Simulation summary

rhombohedral RbLi₂InF₆ [R3̄, #148] | evGW0@r2SCAN | calculated energy band gap 10.1 eV
rhombohedral TiMoCN [R3m, #160], at 9 GPa | TPSS | calculated energy band gap 0.0 eV
monoclinic Ge₃Sn₃Se₅Te [C2/m, #12] | HSEsol | calculated energy band gap 0.0 eV
orthorhombic NbV₂Si [Ama2, #40], +0.5% biaxial strain in the (100) plane | r2SCAN+SOC | calculated energy band gap 0.0 eV
C3H5N3O8 [Cmc21], at 2 GPa | HSE06+D3(BJ) | calculated energy band gap 5.5 eV
trigonal SrPd₂O₆ [P3̄1m, #162] | HSE06 | calculated energy band gap 0.0 eV
monoclinic C₆H₅NO₃ [P2₁/m, #11] | r2SCAN+D3(BJ)-ATM | calculated energy band gap 2.9 eV
C [I4/mmm] | LDA (VWN) | calculated energy band gap 0.0 eV [measured: C (diamond, Fd-3m): band gap = 5.4 eV (0 K)]